- BaMnSe2O8 (space group R-3, #148): r2SCAN+U and HSE06 maximum polar LO phonon wavenumber 911 1/cm
- Sc3YO6 (space group P21/m, #11): DFT-r2SCAN maximum polar LO phonon wavenumber 718 1/cm
- alpha-BiBr: r2SCAN and r2SCAN+rVV10 maximum polar LO phonon wavenumber 157 1/cm
- LaNb3O9 (space group C2): DFT-r2SCAN maximum polar LO phonon wavenumber 967 1/cm
- x-Ca2SiO4: DFT-r2SCAN maximum polar LO phonon wavenumber 1021 1/cm
- Cs2PdF6 (space group Fm-3m): DFT-r2SCAN maximum polar LO phonon wavenumber 615 1/cm
- MoYO4 (space group C2/c, #15): PBEsol+U maximum polar LO phonon wavenumber 819 1/cm
- RuCoSrO5 (space group C2/c, #15): r2SCAN+U and HSE06 maximum polar LO phonon wavenumber 784 1/cm
- Fe2P2O7 (space group P-1, #2): r2SCAN+U and HSE06 maximum polar LO phonon wavenumber 1220 1/cm
- Rb2OHBr (space group P21/m, #11): r2SCAN and r2SCAN+rVV10 maximum polar LO phonon wavenumber 3751 1/cm
- FeCaF6 (space group P-1, #2): r2SCAN+U and HSE06 maximum polar LO phonon wavenumber 721 1/cm
- Na2CuV2O4F6·2H2O (space group P21/c, #14): r2SCAN and HSE06 maximum polar LO phonon wavenumber 3603 1/cm
- Sn2Rb2O3 (space group R-3m, #166): DFT-r2SCAN maximum polar LO phonon wavenumber 730 1/cm
- Bi2SeS2 (space group R-3m, #166): r2SCAN and r2SCAN+rVV10 maximum polar LO phonon wavenumber 255 1/cm
- WMnZn2N4 (space group I-42m, #121): r2SCAN and HSE06 maximum polar LO phonon wavenumber 820 1/cm
- LiMo2O9As (space group Pmmn, #59): DFT-r2SCAN maximum polar LO phonon wavenumber 1041 1/cm
- Pb3As2O8 (space group P21/c, #14): DFT-r2SCAN maximum polar LO phonon wavenumber 881 1/cm
- ZrRu2Si (space group Fm-3m, #225): DFT-r2SCAN maximum polar LO phonon wavenumber 313 1/cm
- VO2F (space group Pnma): r2SCAN and r2SCAN+rVV10 maximum polar LO phonon wavenumber 1115 1/cm
- InScTe3 (space group Cmc21, #36): r2SCAN and r2SCAN+rVV10 maximum polar LO phonon wavenumber 241 1/cm
- ordered AgInSe0.5S1.5 (space group C2, #5): r2SCAN and r2SCAN+rVV10 maximum polar LO phonon wavenumber 342 1/cm
- BaZrN2 (space group P4/nmm): DFT-r2SCAN maximum polar LO phonon wavenumber 746 1/cm
- CrBa2N3 (space group P-1, #2): DFT-r2SCAN maximum polar LO phonon wavenumber 865 1/cm
- ordered Mg0.5Cd0.5S (space group I-42d, #122): DFT-r2SCAN maximum polar LO phonon wavenumber 395 1/cm
- Al3BC (space group P63/mmc, #194): DFT-r2SCAN maximum polar LO phonon wavenumber 831 1/cm
- BaNaP3O6N3H3 (space group C2/m, #12): DFT-r2SCAN maximum polar LO phonon wavenumber 3453 1/cm
- beta-YF3: DFT-r2SCAN maximum polar LO phonon wavenumber 526 1/cm
- NaP4N7 (space group C2/c, #15): DFT-r2SCAN maximum polar LO phonon wavenumber 1427 1/cm
- Gd4B4O11F2 (space group C2/c, #15): r2SCAN and HSE06 maximum polar LO phonon wavenumber 1402 1/cm
- GdLiCl4 (space group I41/a, #88): r2SCAN and HSE06 maximum polar LO phonon wavenumber 394 1/cm
- Cs2VO8P2 (space group Pnma, #62): r2SCAN+U and HSE06 maximum polar LO phonon wavenumber 1259 1/cm
- ordered Cd0.875Zn0.125Te (space group F-43m, #216): r2SCAN and r2SCAN+rVV10 maximum polar LO phonon wavenumber 174 1/cm